Simulation summary

With HSE06@PBE, we obtain for KLaHf2O6 (No. 121) (uniaxial [001] strain of +3%) a theoretical E_gap of 6.15 eV.